formula & system & theory & remark & C 1s core ionization energy (relative to the vacuum level of the surface with no adsorbate, calibrated using one experimental peak) [eV] \\
\hline
amorphous SiO2 with a surface Si-CH3 density of 4.1 nm⁻² & C atom (in C5H8O2; bonded to 3 H and C; one of 2 alike) of reacted acetylacetone (enol) (turned into C6H11O2 (with CH3 from the slab, on Si)), areal coverage of 0.69 per square nanometer & HSE06 ΔSCF on r2SCAN+rVV10 geometries & its lab check passed, but had no case like this; one small patch, and a learned potential made the glass; other products may be lower & 289.85 \\